DFT results

In4AsP3 [P-43m], interstitial Si, an ordered alloy
functional: hybrid DFT (HSE06)
remark: this charge state isn't settled
nearest-neighbour Si–P distance, charge state +2: 2.45 Å
nearest-neighbour Si–P distance, charge state 0: 2.27 Å